compound	theory	remark	ΔE_rxn (species adsorbed separately) [eV]
the reaction CHCHCCH2O* + O* → CCHCCH2O* + OH* on Ru(10-11)	RPBE//rev-vdW-DF2	not checked against measurements	0.54